[PBEsol on HSE06 geometries] beta-silicon nitride (P6₃/m), Mn_Si, charge -1, spin 2, about Cs symmetry, nucleus: Si with 4 N at 1.67 to 1.75 Å, 3.08 Å from the atom with the most spin, mean of 4 alike (remark: the isotropic part lacks core polarization): isotropic part of the ²⁹Si hyperfine tensor = -6.19 MHz, ²⁹Si anisotropic HFCC A_aniso (A∥ = A_iso + 2A_aniso) = -0.55 MHz